First-principles data

tetragonal ZnMn₂WN₄ (I4̄), temperature: 300 / Boltzmann equation in PET-OMat, on a structure that the potential relaxed and DFT didn't / mean frequency-normalised phonon linewidth at 300 K from MLIP-based Boltzmann transport 1.15 % / ratio of coherences' conductivity κC to total lattice thermal conductivity at 300 K (Boltzmann equation, machine-learned force field) 1.11 % / four-phonon scattering fraction for heat-carrying phonons at 300 K (BTE, MLIP) 18.6 % / cutoff MFP giving half of the total lattice thermal conductivity at 300 K by the BTE with a machine-learned force field 67.9 nm
K3SnB12Cl15 (R3), temperature: 300 / Boltzmann equation in PET-MAD, on a structure that the potential relaxed and DFT didn't / mean frequency-normalised phonon linewidth at 300 K from MLIP-based Boltzmann transport 14.20 %
Si2C3H6 (Fd-3m), temperature: 300 / Boltzmann equation in PET-MAD, on a structure that the potential relaxed and DFT didn't / mean frequency-normalised phonon linewidth at 300 K from MLIP-based Boltzmann transport 11.77 %
tetragonal CuZnO₂ (P4₂/mmc), temperature: 300 / Boltzmann equation in PET-OMat, on a structure that the potential relaxed and DFT didn't / mean frequency-normalised phonon linewidth at 300 K from MLIP-based Boltzmann transport 1.52 % / ratio of coherences' conductivity κC to total lattice thermal conductivity at 300 K (Boltzmann equation, machine-learned force field) 1.80 % / four-phonon scattering fraction for heat-carrying phonons at 300 K (BTE, MLIP) 13.6 % / cutoff MFP giving half of the total lattice thermal conductivity at 300 K by the BTE with a machine-learned force field 33.4 nm
cubic Ag₉GaTe₃Se₃ (P2₁3), temperature: 300 / Boltzmann equation in PET-MAD, on a structure that the potential relaxed and DFT didn't / mean frequency-normalised phonon linewidth at 300 K from MLIP-based Boltzmann transport 35.75 %
rhombohedral Tl₆TeO₁₂ (R3̄), temperature: 300 / Boltzmann equation in PET-MAD, on a structure that the potential relaxed and DFT didn't / mean frequency-normalised phonon linewidth at 300 K from MLIP-based Boltzmann transport 3.60 % / ratio of coherences' conductivity κC to total lattice thermal conductivity at 300 K (Boltzmann equation, machine-learned force field) 15.00 % / four-phonon scattering fraction for heat-carrying phonons at 300 K (BTE, MLIP) 10.0 % / cutoff MFP giving half of the total lattice thermal conductivity at 300 K by the BTE with a machine-learned force field 46.3 nm
hexagonal NaMoO₂ (P6₃/mmc), temperature: 300 / Boltzmann equation in PET-OMat, on a structure that the potential relaxed and DFT didn't / mean frequency-normalised phonon linewidth at 300 K from MLIP-based Boltzmann transport 1.52 % / ratio of coherences' conductivity κC to total lattice thermal conductivity at 300 K (Boltzmann equation, machine-learned force field) 2.74 % / four-phonon scattering fraction for heat-carrying phonons at 300 K (BTE, MLIP) 11.8 % / cutoff MFP giving half of the total lattice thermal conductivity at 300 K by the BTE with a machine-learned force field 19.9 nm
orthorhombic Fe₂O₃ (Imm2), temperature: 300 / Boltzmann equation in PET-OMat, on a structure that the potential relaxed and DFT didn't / mean frequency-normalised phonon linewidth at 300 K from MLIP-based Boltzmann transport 4.14 % / ratio of coherences' conductivity κC to total lattice thermal conductivity at 300 K (Boltzmann equation, machine-learned force field) 6.07 % / four-phonon scattering fraction for heat-carrying phonons at 300 K (BTE, MLIP) 34.5 % / cutoff MFP giving half of the total lattice thermal conductivity at 300 K by the BTE with a machine-learned force field 8.3 nm
tetragonal Zn₂NF (I4̄2d), temperature: 300 / Boltzmann equation in PET-MAD, on a structure that the potential relaxed and DFT didn't / mean frequency-normalised phonon linewidth at 300 K from MLIP-based Boltzmann transport 23.40 %
tetragonal BaSr₅O₆ (P4/mmm), temperature: 300 / Boltzmann equation in PET-MAD, on a structure that the potential relaxed and DFT didn't / mean frequency-normalised phonon linewidth at 300 K from MLIP-based Boltzmann transport 8.12 %
rhombohedral BaThB₆H₂₄ (R3̄), temperature: 300 / Boltzmann equation in PET-MAD, on a structure that the potential relaxed and DFT didn't / mean frequency-normalised phonon linewidth at 300 K from MLIP-based Boltzmann transport 63.53 %
rhombohedral Cu₄HfSe₄ (R3m), temperature: 300 / Boltzmann equation in PET-MAD, on a structure that the potential relaxed and DFT didn't / mean frequency-normalised phonon linewidth at 300 K from MLIP-based Boltzmann transport 8.93 %
orthorhombic YReB₂ (Pnma), temperature: 300 / Boltzmann equation in PET-MAD, on a structure that the potential relaxed and DFT didn't / mean frequency-normalised phonon linewidth at 300 K from MLIP-based Boltzmann transport 0.75 % / ratio of coherences' conductivity κC to total lattice thermal conductivity at 300 K (Boltzmann equation, machine-learned force field) 0.60 % / four-phonon scattering fraction for heat-carrying phonons at 300 K (BTE, MLIP) 3.7 % / cutoff MFP giving half of the total lattice thermal conductivity at 300 K by the BTE with a machine-learned force field 99.5 nm
orthorhombic BaZnF₄ (Cmc2₁), temperature: 300 / Boltzmann equation in PET-MAD, on a structure that the potential relaxed and DFT didn't / mean frequency-normalised phonon linewidth at 300 K from MLIP-based Boltzmann transport 9.70 %
monoclinic Cs₂AuIn₂GaTe₆ (C2/c), temperature: 300 / Boltzmann equation in PET-MAD, on a structure that the potential relaxed and DFT didn't / mean frequency-normalised phonon linewidth at 300 K from MLIP-based Boltzmann transport 25.31 %
orthorhombic NaTlZnSiTe₄ (I222), temperature: 300 / Boltzmann equation in PET-MAD, on a structure that the potential relaxed and DFT didn't / mean frequency-normalised phonon linewidth at 300 K from MLIP-based Boltzmann transport 17.57 %
monoclinic CsRbZnSnTe₄ (C2/c), temperature: 300 / Boltzmann equation in PET-MAD, on a structure that the potential relaxed and DFT didn't / mean frequency-normalised phonon linewidth at 300 K from MLIP-based Boltzmann transport 10.33 %
Tl2Cu2SiSe4 (Ibam), temperature: 300 / Boltzmann equation in PET-MAD, on a structure that the potential relaxed and DFT didn't / mean frequency-normalised phonon linewidth at 300 K from MLIP-based Boltzmann transport 13.63 %
tetragonal BaCu₂S₂ (I4/mmm), temperature: 300 / Boltzmann equation in PET-MAD, on a structure that the potential relaxed and DFT didn't / mean frequency-normalised phonon linewidth at 300 K from MLIP-based Boltzmann transport 11.38 %
orthorhombic KNaLiP₇ (Pbca), temperature: 300 / Boltzmann equation in PET-MAD, on a structure that the potential relaxed and DFT didn't / mean frequency-normalised phonon linewidth at 300 K from MLIP-based Boltzmann transport 8.30 %
orthorhombic NaAgTe (Pbca), temperature: 300 / Boltzmann equation in PET-MAD, on a structure that the potential relaxed and DFT didn't / mean frequency-normalised phonon linewidth at 300 K from MLIP-based Boltzmann transport 12.00 %
monoclinic CsAg₃Hg₂SnAs₄Se₁₂ (C2), temperature: 300 / Boltzmann equation in PET-MAD, on a structure that the potential relaxed and DFT didn't / mean frequency-normalised phonon linewidth at 300 K from MLIP-based Boltzmann transport 8.80 %
monoclinic Lu₃Ni₂Sb₃O₁₄ (P2₁), temperature: 300 / Boltzmann equation in PET-OMat, on a structure that the potential relaxed and DFT didn't / mean frequency-normalised phonon linewidth at 300 K from MLIP-based Boltzmann transport 10.43 %
tetragonal Cs₈ZnTl₂In₈ (P4/nnc), temperature: 300 / Boltzmann equation in PET-MAD, on a structure that the potential relaxed and DFT didn't / mean frequency-normalised phonon linewidth at 300 K from MLIP-based Boltzmann transport 10.16 %
Li2AgP (F-43m), temperature: 300 / Boltzmann equation in PET-MAD, on a structure that the potential relaxed and DFT didn't / mean frequency-normalised phonon linewidth at 300 K from MLIP-based Boltzmann transport 17.77 %
NaBeAlAs2 (P3m1), temperature: 300 / Boltzmann equation in PET-MAD, on a structure that the potential relaxed and DFT didn't / mean frequency-normalised phonon linewidth at 300 K from MLIP-based Boltzmann transport 27.19 %
orthorhombic Rb₂P₃ (Fddd), temperature: 300 / Boltzmann equation in PET-MAD, on a structure that the potential relaxed and DFT didn't / mean frequency-normalised phonon linewidth at 300 K from MLIP-based Boltzmann transport 9.53 %
rhombohedral NiGe(BO₃)₂ (R3̄), temperature: 300 / Boltzmann equation in PET-OMat, on a structure that the potential relaxed and DFT didn't / mean frequency-normalised phonon linewidth at 300 K from MLIP-based Boltzmann transport 1.00 % / ratio of coherences' conductivity κC to total lattice thermal conductivity at 300 K (Boltzmann equation, machine-learned force field) 1.76 % / four-phonon scattering fraction for heat-carrying phonons at 300 K (BTE, MLIP) 3.9 % / cutoff MFP giving half of the total lattice thermal conductivity at 300 K by the BTE with a machine-learned force field 42.9 nm
triclinic Pb₆V₂O₁₁ (P1), temperature: 300 / Boltzmann equation in PET-MAD, on a structure that the potential relaxed and DFT didn't / mean frequency-normalised phonon linewidth at 300 K from MLIP-based Boltzmann transport 11.54 %
AgCdSI (Pna21), temperature: 300 / Boltzmann equation in PET-MAD, on a structure that the potential relaxed and DFT didn't / mean frequency-normalised phonon linewidth at 300 K from MLIP-based Boltzmann transport 32.70 %
hexagonal Rb₂Si₂O₅ (P6̄), temperature: 300 / Boltzmann equation in PET-MAD, on a structure that the potential relaxed and DFT didn't / mean frequency-normalised phonon linewidth at 300 K from MLIP-based Boltzmann transport 10.59 %
InV7O18 (R32), temperature: 300 / Boltzmann equation in PET-OMat, on a structure that the potential relaxed and DFT didn't / mean frequency-normalised phonon linewidth at 300 K from MLIP-based Boltzmann transport 5.99 % / ratio of coherences' conductivity κC to total lattice thermal conductivity at 300 K (Boltzmann equation, machine-learned force field) 29.88 % / four-phonon scattering fraction for heat-carrying phonons at 300 K (BTE, MLIP) 36.4 % / cutoff MFP giving half of the total lattice thermal conductivity at 300 K by the BTE with a machine-learned force field 6.3 nm